| Crystal | Space group | Case | Method | Remark | Result |
|---|---|---|---|---|---|
| a shorted capacitor of wurtzite ZnO (0001) between Au(111) electrodes | - | 8 cation planes thick, fcc Au strained to fit the film, abrupt single-domain model | PBEsol with a finer k-mesh on r2SCAN+rVV10 geometries | the same calculation in HSE06 missed its lab check; an electrode reconstructed; carriers spilled into the film in r2SCAN+rVV10, so barriers and fields reflect a pinned band edge, not the interface | electron SBH at the interface on the tail side of the polarization vector 0.25 eV; electron barrier height for polarization directed toward the interface -0.19 eV; Schottky barrier for holes ΦBp (P away from the contact) 0.47 eV; p-type Schottky barrier with polarisation pointing towards the interface 0.91 eV |
| Cu(111) (clean surface) | - | intact adsorbed ZrCl4, θ = 1.14 nm⁻² | r2SCAN on r2SCAN+rVV10 geometries | - | adsorbate-modified work function 4.96 eV |
| dissociation step *CH3C(C)CHC(C)CH3 → *CH3C(C)CHCCH3 + *C on the (0001) facet of Ru | - | - | harmonic transition-state theory on optB88-vdW//rev-vdW-DF2 | the same calculation in rev-vdW-DF2 missed its lab check on barriers | log10 of the forward rate constant in s⁻¹ at 200 °C -3.5; log10 of the forward rate constant in s⁻¹ at 300 °C -0.6; log10 of the forward rate constant in s⁻¹ at 400 °C 1.4; base-10 logarithm of the per-site reverse rate constant in s⁻¹ at 300 °C and unit coverages 3.7 |
| MgO | Fm-3m | interstitial F, charge -1, no free-carrier scattering | PBEsol (partly with r2SCAN force constants) + T-matrix and Boltzmann transport | the same calculation in r2SCAN missed its lab check on dopants that give free carriers; the defect's scattering is probably a little low; may not be converged in the phonon mesh | defect concentration for a 10% reduction in lattice thermal conductivity at room temperature 1.5e+19 cm^-3; defect concentration for a 50% reduction in lattice thermal conductivity at room temperature 2.4e+20 cm^-3 |
| amorphous In-Ga-Zn-O (In:Ga:Zn = 4:2:3) | - | O atom (bonded to 2 In, 1 Ga and 1 Zn; 2.83 Å from the defect) at an O vacancy holding two H (charge 0; as two H on metals; the missing O was bonded to 3 In; nearest metals In at 2.0 Å, In at 2.2 Å, In at 2.3 Å, Ga at 3.0 Å and Zn at 3.1 Å) | r2SCAN meta-GGA | such values missed their lab check; a learned potential made the glass | ¹⁷O quadrupole coupling C_Q (eQV_zz/h) -2.82 MHz; electric field gradient asymmetry parameter 0.80 |
| amorphous InGaZnO4 (cooled at 270 K/ps) | - | In atom (with a share of the trapped electrons; neighbours O at 2.08, 2.13, 2.21 and 2.30 Å; nearest metal Zn at 2.96 Å; 1.92 Å from the defect) at an O vacancy (charge 0; the missing O was bonded to 2 In and 2 Zn; nearest metals Zn at 1.7 Å, In at 1.9 Å, In at 2.1 Å, Zn at 2.6 Å and Zn at 3.2 Å) | HSE06 on r2SCAN geometries | such values missed their lab check, which had only other elements; a learned potential made the glass | ¹¹⁵In NMR quadrupolar coupling parameter C_Q 262 MHz; electric field gradient asymmetry parameter 0.41 |
| monoclinic HfZrO4 | Pc | oxygen-site vacancy (VO), polar orthorhombic phase, Hf and Zr in alternate (001) planes, charge +1, spin 1/2, on the O site with 1 Hf and 2 Zr at a mean 2.11 Å, about C1 symmetry, nucleus: Hf with 6 O at 2.03 to 2.18 Å, 3.92 Å from the atom with the most spin | r2SCAN on HSE06 geometries | - | spin-up minus spin-down electron count in the atom's Voronoi cell 0.175 electrons |
| neighbouring upper- and lower-sublayer S vacancies in free-standing monolayer 1T-HfS2 | - | - | r2SCAN+rVV10 | depends on the cell's size; not checked against measurements | neutral defect formation energy (α-sulfur reference) 8.07 eV; formation energy in charge state 0 with the chemical potentials at the Hf-rich limit 2.86 eV; formation energy in charge state 0 with the chemical potentials at the S-rich limit 8.07 eV |
| insertion SiCl4(g) + SiF2(g) → SiCl3SiClF2(g) | - | - | transition-state theory with Eckart tunneling on ωB97M-V//ωB97X-D3(BJ) | this method missed its lab check on rates; may be far slower at low pressure | log10 of the per-collision reaction probability at 100 °C in the high-pressure limit -15.9; log10 of the per-collision reaction probability at 200 °C in the high-pressure limit -13.6; log10 of the per-collision reaction probability at 300 °C in the high-pressure limit -12.1; log10 of the per-collision reaction probability at 400 °C in the high-pressure limit -11.0 |
| wurtzite-type ZnO with strontium substituted on 4.17% of the cation sites | - | fully relaxed, single Zn46Sr2O48 SQS | r2SCAN meta-GGA | not checked against measurements | low-frequency dielectric constant for E ⊥ c, clamped cell 8.86; clamped static relative permittivity along the c axis 9.78 |
| single gas-phase pair of neutral He and Sc atoms | - | CM-frame energies, classical scattering off the repulsive wall of the lowest electronic state found | scalar-relativistic MP2 | not checked against measurements | elastic momentum-transfer cross section Qm at 100 eV 1.28 Å²; elastic momentum-transfer cross section Qm at 300 eV 0.580 Å²; elastic momentum-transfer cross section Qm at 1000 eV 0.211 Å²; elastic momentum-transfer cross section Qm at 3000 eV 0.0647 Å² |
| a free-standing (010) film of 6 cation layers cut from antipolar orthorhombic (Pbca) HfO2 | - | indexed on a 10.0 × 5.2 × 5.0 Å cell, at -1.5% biaxial strain, bare | r2SCAN+rVV10 | not checked against measurements | effective coordination number in cation layer 1 from the surface, averaged over both faces 5.1; effective coordination number in cation layer 2 from the surface, averaged over both faces 6.8; effective coordination number in cation layer 3 from the surface, averaged over both faces 6.8 |
| hydrolytic scission of the Si–N linkage of Si(NH2)2F-NHSiH3, a molecular model of silicon nitride, facilitated by 1,2-diaminoethane in aqueous medium | - | 3 additional explicit water molecules, 1 M etchant, associative mechanism | LC-ωPBE-D3(BJ)/SMD//B3LYP-D4 | this method missed its lab check; in ωB97M-V/SMD it lies below a neighboring minimum, so is no barrier from that side | ΔG(isolated reactants → Si–N cleavage TS4) at 25 °C 18.0 kJ/mol |
| dissociation of adsorbed Ti(NH2)Br into adsorbed Ti(NH2) and Br on the N/Ti-terminated TiN(100) surface | - | - | rev-vdW-DF2 | this method puts whole depositions too far uphill | reaction energy with each species adsorbed separately 1.54 eV |
| the reaction Rh(acac)* → Rh* + acac* on Si-terminated MnP-type RhSi(011) (axes b < a < c) | - | acac: acetylacetonate | rev-vdW-DF2 | this method puts whole depositions too far uphill | reaction energy with each species adsorbed separately 0.78 eV |
| adsorbed (CH3)3CN on the (110) surface of molybdenum | - | supercell area of 1.75 nm² | rev-vdW-DF2 | not checked against measurements | coverage-dependent average formation energy per adsorbate, θ = 4.0 nm⁻², relative to CH4, NH3 and H2 in the gas phase 1.29 eV |
| Al(111) with 3.6 H per nm² on its terrace | - | etch step *AlH + *H → AlH2(g) (the Al is an adatom, and takes H from the terrace), 1.10 nm² cell | r2SCAN+rVV10 | the open-shell product is less sure | ZPE correction to the reaction energy toward the non-interacting products -0.09 eV |
| amorphous In-Ga-Zn-O (In:Ga:Zn = 1:3:6) | - | O atom (bonded to 1 Ga and 2 Zn; to 1 Ga and 3 Zn without the defect; 3.10 Å from the defect) at interstitial H (charge +1; as a hydroxyl; nearest metals Zn at 2.5 Å, Zn at 2.5 Å, In at 2.7 Å, Ga at 2.9 Å and Zn at 3.0 Å) | r2SCAN meta-GGA | not checked against measurements; a learned potential made the glass; the structure isn't a minimum in HSE06; without the cell's charged background, about 0.2 eV higher per unit of positive charge; with the core hole its sign may differ | O 1s XPS binding energy shift (initial-state approximation) referenced to the mean of all O sites in the defect-free film 0.05 eV; O 1s binding energy shift in the initial-state approximation, relative to the same atom without the defect -0.01 eV |
| dissociation of adsorbed CH3CH(CH3)N into adsorbed CH3C(CH3)N and H on Ni(111) | - | - | optB88-vdW//rev-vdW-DF2 | the same calculation in rev-vdW-DF2 missed its lab check | forward barrier Ea,fwd, referenced to the adsorbed reactant 0.84 eV |
| Sn in place of one Rh atom in the top plane of the Rh(111) surface | - | - | RPBE on rescaled rev-vdW-DF2 geometries | the same calculation in rev-vdW-DF2 missed its lab check on pure metals | energy to substitute tin for rhodium, with solid α-tin and solid rhodium as reservoirs -1.75 eV; energy change on moving the impurity to this site from an equivalent site 4.3 Å below the surface -1.35 eV |
| La-substituted Ga0.75Sc0.25N in the layered hexagonal phase, kept flat, with La at 2.08% cation-site occupancy | - | fully relaxed, single Ga35Sc12LaN48 SQS | r2SCAN+rVV10 | not checked against measurements | unit-cell edge length a 3.436 angstrom; cell length c 4.591 angstrom |
| wurtzite Al0.75Sc0.25N with Y on 16.7% of the cation sites | - | (0001) film at -1% biaxial strain, one quasi-random Al28Sc12Y8N48 cell, single domain | r2SCAN+rVV10 | not checked against measurements | stress-form piezoelectric constant (e33) 2.27 C/m2; stress-form piezoelectric constant (e31) -0.78 C/m2; stress-form piezoelectric constant (e15) -0.39 C/m2; e31,f -2.20 C/m2 |
| reaction cyclo[CH2CHCHCHCHCH]* → C6H6* + H* on Si-terminated C54-TiSi2(111) | - | - | RPBE//rev-vdW-DF2 | not checked against measurements | reaction energy with each species adsorbed separately -0.78 eV |
| Sn solute at the Σ5(310)[001] STGB in fcc Au | - | one impurity atom per 0.54 nm² | DFT (PBEsol) | the same calculation in r2SCAN missed its lab check | ΔE_seg for the most stable segregation site, bulk Au substitutional reference (negative = attractive) -0.65 eV |